Calculated properties

According to GW (G₀W₀@PBE), Li2ZrF6 (P-31m) has a calculated direct gap E$_g$,dir of 10.94 eV.
At the PBEsol level, Sc3InN4 (P21/m) shows an electron band mass of 0.45 m_0.
At the revTPSS level, NbTaN$_2$ (P4/mmm) shows a mean atomic volume of 10.8 Å3/atom.
At the r2SCAN level, NbTaP$_2$ (Imm2) (uniaxial ε_[100] = +1%, ε$_⊥$ = 0) shows a calculated band gap of 0.00 eV.
According to r2SCAN, hexagonal K6ZnSe4 (#186) (under an applied pressure of 0.5 GPa) has a volumetric change of -2.171 %.
According to LDA, InCuCo (P3m1) (biaxially strained by -0.5% in the (0001) plane) has an a of 4.173 Å, a unit-cell edge length c of 5.223 Å, a D$_{calc}$ of 10.01 g cm⁻³, a mean NN distance of 2.534 Å, a minimum distance from Co to its nearest neighbors of 2.534 Å and a longest Co bond length in the first coordination shell of 3.011 Å.
At the HSE06@PBE level, TaLi$_2$SbO$_6$ (R$\bar{3}$) shows a calculated band gap of 4.94 eV.
In experiments on unstrained AlP (sphalerite, F-43m), the electronic permittivity is 7.5 (derived from refractive index measurements). In experiments on unstrained AlP (zincblende, F-43m), the refractive index is 3 (298 K). According to PBEsol, zinc-blende AlP (same cell size and shape as GaP) has an average high-frequency dielectric constant of 8.310, an isotropically averaged refractive index n(λ → ∞) of 2.883 and a birefringence n$_∥$ − n$_⊥$ relative to the optic axis of 0.000.